We ran PBE on orthorhombic terbium orthochromite and found that its ρ is 7.70 g/cm³ and its formation energy ΔEcp relative to the most competing phases is -38 meV/atom.
We ran r2SCAN on ZnNi3Fe2O8 (R-3m) and found that its ρ is 5.72 g/cm³, its formation energy ΔEcp relative to the most competing phases is 44 meV/atom, its cohesive energy per atom is 4.78 eV per atom and its electronic density of states at the Fermi level N(EF) is 0.27 per eV per atom.
When BeAlON (Pca21) is calculated with r2SCAN, the ρ is 3.18 g/cm³, the formation energy ΔEcp relative to the most competing phases is 105 meV/atom and the cohesive energy per atom is 5.95 eV per atom.
When Sc2CS (R-3m) is calculated with r²SCAN+rVV10, the ρ is 3.67 g/cm³, the cohesive energy per atom is 6.39 eV per atom and the electronic density of states at the Fermi level N(EF) is 0.032 per eV per atom.
We ran r2SCAN on the rubidium manganese ruthenium oxide RbMn2RuO6 (C2/m) and found that its ρ is 5.21 g/cm³, its formation energy ΔEcp relative to the most competing phases is 10 meV/atom and its cohesive energy per atom is 4.85 eV per atom.
When CsRu2O5F (I41md) is calculated with r2SCAN, the ρ is 5.41 g/cm³, the formation energy ΔEcp relative to the most competing phases is -31 meV/atom and the cohesive energy per atom is 4.63 eV per atom.
We ran r²SCAN+U on the sodium manganese vanadium oxide NaMnVO4 (C2/c) and found that its ρ is 3.50 g/cm³.
We ran r2SCAN on Li5Be4N3 (R-3m) and found that its ρ is 1.43 g/cm³, its formation energy ΔEcp relative to the most competing phases is 45 meV/atom, its cohesive energy per atom is 3.83 eV per atom and its electronic density of states at the Fermi level N(EF) is 0.14 per eV per atom.
We ran r²SCAN+U on the cadmium chromium oxide Cd3Cr2O6 (C2/m) and found that its ρ is 6.69 g/cm³ and its formation energy ΔEcp relative to the most competing phases is 119 meV/atom.
We ran r2SCAN on Sr2AsF (Pmmn) and found that its ρ is 4.18 g/cm³, its formation energy ΔEcp relative to the most competing phases is 33 meV/atom and its cohesive energy per atom is 4.23 eV per atom.
We ran r2SCAN on the manganese iron oxide Mn2Fe6O11 (P1) and found that its ρ is 5.14 g/cm³, its formation energy ΔEcp relative to the most competing phases is 114 meV/atom, its cohesive energy per atom is 5.11 eV per atom and its electronic density of states at the Fermi level N(EF) is 0.30 per eV per atom.
We ran r2SCAN on intermetallic YMnRh2 (Fm-3m) and found that its ρ is 8.58 g/cm³, its cohesive energy per atom is 5.18 eV per atom and its electronic density of states at the Fermi level N(EF) is 0.454 per eV per atom.
We ran r2SCAN on the cesium titanium fluoride CsTiF4 (Imma) and found that its ρ is 3.65 g/cm³, its formation energy ΔEcp relative to the most competing phases is 54 meV/atom and its cohesive energy per atom is 4.95 eV per atom.
When AsClF6 (P1) is calculated with r²SCAN+D4, the ρ is 2.84 g/cm³ and the formation energy ΔEcp relative to the most competing phases is 75 meV/atom.
We ran PBE on Ti3HC2O2 (P-3m1) and found that its ρ is 4.34 g/cm³, its formation energy ΔEcp relative to the most competing phases is 49 meV/atom, its cohesive energy per atom is 6.55 eV per atom and its electronic density of states at the Fermi level N(EF) is 0.15 per eV per atom.
When the yttrium scandium silicide YSc5Si4 (Amm2) is calculated with PBE, the ρ is 3.52 g/cm³, the formation energy ΔEcp relative to the most competing phases is 61 meV/atom, the cohesive energy per atom is 5.04 eV per atom and the electronic density of states at the Fermi level N(EF) is 0.96 per eV per atom.
We ran PBE on Cs3SnTe (P63/mmc) and found that its ρ is 2.94 g/cm³, its formation energy ΔEcp relative to the most competing phases is 453 meV/atom and its cohesive energy per atom is 1.85 eV per atom.
Measurements on La3InN (Pm-3m) find a density of 6.821 g/cm³ (cubic, calculated from X-ray lattice parameter). When inverse perovskite La3InN is calculated with r2SCAN, the ρ is 6.67 g/cm³, the cohesive energy per atom is 4.83 eV per atom and the electronic density of states at the Fermi level N(EF) is 0.44 per eV per atom.
When double perovskite Sr2CoIrO6 (I4/m) is calculated with r2SCAN, the ρ is 7.21 g/cm³, the cohesive energy per atom is 5.21 eV per atom and the electronic density of states at the Fermi level N(EF) is 0.31 per eV per atom.
When the sodium lead bromide Na2PbBr4 (Fd-3m) is calculated with r²SCAN+rVV10, the ρ is 4.09 g/cm³, the formation energy ΔEcp relative to the most competing phases is 93 meV/atom and the cohesive energy per atom is 3.00 eV per atom.
When LuRuB2 (Pnma) is calculated with r2SCAN, the ρ is 10.37 g/cm³, the cohesive energy per atom is 6.43 eV per atom and the electronic density of states at the Fermi level N(EF) is 0.575 per eV per atom.
When Li2HfO3 (Cc) is measured, the density is 6.54 g/cm³ (directly measured, not X-ray density). We ran r2SCAN on Li2HfO3 (lithium metahafnate) (C2/c) and found that its ρ is 6.69 g/cm³, its formation energy ΔEcp relative to the most competing phases is -23 meV/atom and its cohesive energy per atom is 6.01 eV per atom.
When ordered CsHgI2.5Br0.5 (P1) is calculated with r2SCAN, the ρ is 4.78 g/cm³, the formation energy ΔEcp relative to the most competing phases is 22 meV/atom and the cohesive energy per atom is 1.98 eV per atom.
When Li2B2O3F2 (I-4) is calculated with r2SCAN, the ρ is 2.75 g/cm³ and the cohesive energy per atom is 5.63 eV per atom.
When CuFeO2 (delafossite, R-3m) is measured, the density is 5.41 g/cm³. We ran r²SCAN+U on 2H delafossite copper(I) ferrite and found that its ρ is 5.50 g/cm³ and its formation energy ΔEcp relative to the most competing phases is 10 meV/atom.
When cubic double perovskite Sr2AlSbO6 is calculated with r2SCAN, the ρ is 5.94 g/cm³, the formation energy ΔEcp relative to the most competing phases is -28 meV/atom and the cohesive energy per atom is 5.46 eV per atom.
When the cesium gold tin antimonide Cs3AuSn2Sb2 (Cmm2) is calculated with r2SCAN, the ρ is 4.42 g/cm³, the formation energy ΔEcp relative to the most competing phases is 174 meV/atom and the cohesive energy per atom is 2.46 eV per atom.
Experiment gives Ge (Fd-3m) a density of 5.33 g/cm³ (300 K) and a cohesive energy of 372 kJ/mol (bulk heat of sublimation). We ran r2SCAN on Ge (germanium) (P-3m1) and found that its ρ is 5.32 g/cm³, its formation energy ΔEcp relative to the most competing phases is 83 meV/atom, its cohesive energy per atom is 3.80 eV per atom and its electronic density of states at the Fermi level N(EF) is 0.16 per eV per atom.
When S4I (P21/m) is calculated with r²SCAN+D4, the ρ is 2.76 g/cm³ and the formation energy ΔEcp relative to the most competing phases is 15 meV/atom.
We ran r2SCAN on the palladium platinum telluride Pd8Pt4Te5 (I4/m) and found that its ρ is 12.28 g/cm³, its formation energy ΔEcp relative to the most competing phases is 119 meV/atom, its cohesive energy per atom is 4.09 eV per atom and its electronic density of states at the Fermi level N(EF) is 0.44 per eV per atom.
When intermetallic SrLa2Zn3Sn3 (P63/mcm) is calculated with r2SCAN, the ρ is 6.29 g/cm³, the formation energy ΔEcp relative to the most competing phases is 48 meV/atom, the cohesive energy per atom is 3.32 eV per atom and the electronic density of states at the Fermi level N(EF) is 0.62 per eV per atom.
When intermetallic Th2Pt2In (P4/mbm) is calculated with PBE, the ρ is 13.22 g/cm³, the formation energy ΔEcp relative to the most competing phases is -40 meV/atom, the cohesive energy per atom is 6.29 eV per atom and the electronic density of states at the Fermi level N(EF) is 0.69 per eV per atom.